DFT results

reaction CpRh(CO)2(g) + HBr(g) → RhBr(CO)2(g) + C5H6(g) / transition-state theory with Eckart tunneling on PBE0-D3(BJ)//ωB97X-D3(BJ) (remark: the same calculation in ωB97M-V missed its lab check on rates; a lower saddle may exist) / log10 of the rate constant in cm³ molecule⁻¹ s⁻¹ (100 °C, high-pressure limit): -25.4 / log10 of the rate constant in cm³ molecule⁻¹ s⁻¹ (200 °C, high-pressure limit): -23.0 / log10 of the rate constant in cm³ molecule⁻¹ s⁻¹ (300 °C, high-pressure limit): -21.4 / log10 of the rate constant in cm³ molecule⁻¹ s⁻¹ (400 °C, high-pressure limit): -20.2
bare Co(0001), ordered monolayer of the alkyne C20H38 (R-C≡CH → RCC* + ½ H2, R = octadecyl), 5.44 molecules per nm², 2 per cell / rev-vdW-DF2 (remark: this kind of calculation missed its lab check; such tilts were far too large) / mean tilt of the tails from the surface normal: 17 degrees